{"formula": "TiAlN2", "sg": "I41/amd", "case": "Ag migration by the vacancy mechanism, an ordered alloy, on N's site, paired with a vacancy of N", "xc": "optB86b-vdW on r2SCAN geometries", "remark": "not checked against measurements; activation energies built on it missed their lab check", "activation energy for migration within the (001) plane [eV]": 3.38, "upper bound on the 3D migration barrier [eV]": 3.79, "E_saddle,max (solute hops) − E_min (solute–vacancy pair) [eV]": 1.70}
{"formula": "diffusion of the As interstitial or interstitialcy along the Σ13 (510)[001] symmetric tilt grain boundary in diamond-cubic Si", "case": "charge 0", "xc": "DD-PBE0", "remark": "not checked against measurements", "migration barrier along [001] [eV]": 1.24, "migration barrier along [1-50] [eV]": 1.36, "lowest-direction migration energy relative to bulk [eV]": 1.03, "migration barrier in the easiest direction minus the bulk's, plus the segregation energy [eV]": -1.06}
{"formula": "NiAl", "sg": "Pm-3m", "case": "Ge migration by the vacancy mechanism, on Ni's site, paired with a vacancy of Ni", "xc": "RPBE on r2SCAN geometries", "remark": "not checked against measurements; an upper bound; activation energies built on it missed their lab check", "migration barrier in all three dimensions [eV]": 2.42, "E_saddle,max (solute hops) − E_min (solute–vacancy pair) [eV]": 1.70}
{"formula": "orthorhombic rhodium silicide Rh2Si", "sg": "Pnma", "case": "Rh–vacancy pair on the Si sublattice", "xc": "RPBE", "remark": "the same calculation in r2SCAN missed its lab check on diffusion in compounds; a lower path may exist", "energy barrier for migration in the a direction, Em [eV]": 2.38, "activation energy for diffusion along a (formation + migration), stoichiometric crystal at 300 °C [eV]": 4.97, "a-direction migration barrier Em (reference: lowest metastable intermediate on the path) [eV]": 2.31, "migration energy Em (∥ b) [eV]": 2.29, "E_f + Em for diffusion along [010], stoichiometric crystal at 300 °C [eV]": 4.88, "migration energy Em (∥ c) [eV]": 2.64}
{"formula": "V_Al on the Al/Rh-terminated (110) surface of CsCl-type RhAl", "case": "ideal cut", "xc": "RPBE", "remark": "the same calculation in r2SCAN missed its lab check on pure metals' adatoms; a lower path may exist", "activation energy for migration across [001] [eV]": 2.03, "diffusion activation energy Q = E_f + Em across [001], stoichiometric crystal at 300 °C [eV]": 3.62}
{"formula": "TiB2", "sg": "P6/mmm", "case": "Ag migration by the vacancy mechanism, on Ti's site, paired with a vacancy of Ti", "xc": "HSE06 on r2SCAN geometries", "remark": "not checked against measurements; a hybrid on so coarse a k-mesh is unreliable in a metal; activation energies built on it missed their lab check", "activation energy for migration within the (001) plane [eV]": 5.30}
{"formula": "orthorhombic calcium silicide CaSi", "sg": "Cmcm", "case": "missing Si atom", "xc": "RPBE", "remark": "the same calculation in r2SCAN missed its lab check on diffusion in compounds; a lower path may exist", "energy barrier for migration in the a direction, Em [eV]": 3.19, "activation energy for diffusion along a (formation + migration), stoichiometric crystal at 300 °C [eV]": 4.42, "migration energy Em (∥ b) [eV]": 3.19, "E_f + Em for diffusion along [010], stoichiometric crystal at 300 °C [eV]": 4.42}
{"formula": "Ge-I", "case": "interstitial Ni diffusion, path: the lowest for long-range travel, charge 0", "xc": "DFT (PBEsol)", "remark": "an unconfirmed saddle", "migration barrier Em [eV]": 0.27}
{"formula": "vacancy on the Al sublattice at the Al/Zr-terminated (100) facet of L1_2-type Zr3Al", "case": "top atoms shifted to the lowest form found in the cut's own cell", "xc": "DFT (PBEsol)", "remark": "the same calculation in r2SCAN missed its lab check on pure metals' adatoms", "diffusion barrier Em [eV]": 1.64, "Ea of diffusion, formation energy included, stoichiometric crystal at 300 °C [eV]": 2.67}
{"formula": "hexagonal palladium silicide Pd2Si", "sg": "P-62m", "case": "missing Si atom", "xc": "DFT (r2SCAN)", "remark": "this method missed its lab check on diffusion in compounds; a lower path may exist; the crystal distorts easily, so it may depend on the cell", "migration barrier perpendicular to the c axis [eV]": 2.11, "Q⊥c (formation plus migration), stoichiometric crystal at 300 °C [eV]": 3.56}
{"formula": "orthorhombic nickel silicide NiSi", "sg": "Pnma", "case": "vacancy-assisted Co migration, on Ni's site, paired with a vacancy of Ni, axes b < a < c", "xc": "DFT (r2SCAN)", "remark": "not checked against measurements; activation energies built on it missed their lab check", "migration energy along [010] [eV]": 2.71, "upper bound on the 3D migration barrier [eV]": 3.01, "E_saddle,max (solute hops) − E_min (solute–vacancy pair) [eV]": 2.71}
{"formula": "hexagonal Zr-Al compound Zr4Al3", "sg": "P6/mmm", "case": "missing Zr atom", "xc": "DFT (PBEsol)", "remark": "the same calculation in r2SCAN missed its lab check on diffusion in compounds; a lower path may exist", "migration barrier perpendicular to the c axis [eV]": 2.80, "Q⊥c (formation plus migration), stoichiometric crystal at 300 °C [eV]": 5.05, "migration energy in the basal plane, referenced to the lowest-energy metastable state on the migration path [eV]": 1.37}
{"formula": "cubic Ir", "sg": "Fm-3m", "case": "v(Ir) migration, self-diffusion", "xc": "RPBE on r2SCAN geometries", "remark": "not checked against measurements", "migration barrier in all three dimensions [eV]": 2.44}
{"formula": "Ru vacancy on Ru/Si-terminated Pnma Ru2Si(010)", "case": "ideal cut", "xc": "DFT (PBEsol)", "remark": "the same calculation in r2SCAN missed its lab check on pure metals' adatoms; a lower path may exist; this ideal face wouldn't be stable in equilibrium", "migration barrier along [100] [eV]": 1.59, "activation energy for diffusion along [100] (formation + migration), stoichiometric crystal at 300 °C [eV]": 2.45, "activation energy for migration across [100] [eV]": 2.26, "diffusion activation energy Q = E_f + Em across [100], stoichiometric crystal at 300 °C [eV]": 3.12, "Em across [100] (from the lowest metastable state on the path) [eV]": 2.26}
{"formula": "single silicon adatom on the silicon-terminated (110) face of FeB-structured TiSi", "case": "top atoms shifted to the lowest form found in the cut's own cell", "xc": "RPBE", "remark": "the same calculation in r2SCAN missed its lab check on pure metals' adatoms; a lower path may exist; uses lower magnetic states in which it wasn't relaxed; this form of the face wouldn't be stable in equilibrium", "activation energy for migration across [001] [eV]": 1.20, "diffusion activation energy Q = E_f + Em across [001], stoichiometric crystal at 300 °C [eV]": 1.62}
{"formula": "Si monovacancy on C54 TiSi2(111) with Si termination", "case": "top atoms shifted to the lowest form found in the cut's own cell, with a the shortest axis and c the longest", "xc": "RPBE", "remark": "the same calculation in r2SCAN missed its lab check on pure metals' adatoms; its lowest form is 2 × Si vacancy plus Si adatom; a lower path may exist; a lower form of the defect may exist; the path runs obliquely to this direction", "migration barrier along [-110] [eV]": 0.91, "activation energy for diffusion along [-110] (formation + migration), stoichiometric crystal at 300 °C [eV]": 1.33, "transition state energy ETS along [-110] with the unreconstructed defect as the energy zero [eV]": 0.75, "activation energy for migration across [-110] [eV]": 0.91, "diffusion activation energy Q = E_f + Em across [-110], stoichiometric crystal at 300 °C [eV]": 1.33, "saddle-point energy Esp for jumps transverse to [-110], measured from the unreconstructed defect [eV]": 0.75}
{"formula": "cubic Rh", "sg": "Fm-3m", "case": "vacancy-assisted Mo migration, on Rh's site, paired with a vacancy of Rh", "xc": "PBEsol on r2SCAN geometries", "remark": "not checked against measurements; a lower, disordered structure isn't counted", "migration barrier in all three dimensions [eV]": 2.11, "E_saddle,max (solute hops) − E_min (solute–vacancy pair) [eV]": 2.07, "vacancy–solute binding energy, positive for attraction [eV]": -0.06}
{"formula": "the Ni adatom on Ni/Si-terminated fluorite NiSi2(110)", "case": "ideal cut", "xc": "RPBE", "remark": "the same calculation in r2SCAN missed its lab check on pure metals' adatoms; this ideal face wouldn't be stable in equilibrium", "migration barrier along [-110] [eV]": 1.05}
{"formula": "cubic C", "sg": "Fd-3m", "case": "diffusion of C-site Si via C vacancies, path: the lowest for long-range travel, charge -2", "xc": "DFT (r2SCAN)", "migration barrier Em [eV]": 7.80}
{"formula": "cubic hafnium nitride HfN", "sg": "Fm-3m", "case": "vacancy-assisted Pt migration, on Hf's site, paired with a vacancy of Hf", "xc": "optB86b-vdW on r2SCAN geometries", "remark": "not checked against measurements; activation energies built on it missed their lab check", "migration barrier in all three dimensions [eV]": 3.53, "E_saddle,max (solute hops) − E_min (solute–vacancy pair) [eV]": 3.53}
{"formula": "α-Al2O3", "case": "diffusion of O-site F via O vacancies, path: the lowest for long-range travel, charge +1", "xc": "DD-r2SCAN", "remark": "not checked against measurements", "migration barrier Em [eV]": 4.92}
{"formula": "cubic titanium nitride TiN", "sg": "Fm-3m", "case": "v(Ti) migration, self-diffusion", "xc": "RPBE on r2SCAN geometries", "remark": "not checked against measurements; activation energies built on it missed their lab check", "migration barrier in all three dimensions [eV]": 3.53}
{"formula": "periclase (MgO)", "case": "interstitial H diffusion, path: the lowest for long-range travel, charge +1", "xc": "hybrid DFT (HSE06)", "remark": "not checked against measurements", "migration barrier Em [eV]": 0.36}
{"formula": "hexagonal Zr", "sg": "P63/mmc", "case": "vacancy-assisted Ti migration, on Zr's site, paired with a vacancy of Zr", "xc": "PBEsol on r2SCAN geometries", "remark": "not checked against measurements", "activation energy for migration within the (001) plane [eV]": 0.82, "upper bound on the 3D migration barrier [eV]": 0.92, "E_saddle,max (solute hops) − E_min (solute–vacancy pair) [eV]": 0.82, "vacancy–solute binding energy, positive for attraction [eV]": 0.01}